First-principles data

| Compound | Case | Method | Remark | Greatest force pulling the departing fragment back [eV/Å] | Rise of the departing fragment at the greatest force [Å] |
|---|---|---|---|---|---|
| monoclinic HfO2(-111), initially bare, with O replaced by 2 F at 10.7 per nm² | recoil ejection of HfF2 from the surface, outward-normal kick to HfF2 (4× Hf-F surface bonds, Hf at −1.63 Å relative to the highest atom), 1.31 nm² cell area, 0 K, one trajectory, 10.88 eV recoil, fragment comprising the kicked atoms and ligands that remained bound to them, less any that dissociated | r²SCAN molecular dynamics | may be off, as the trajectory didn't conserve energy well | 4.79 | 1.39 |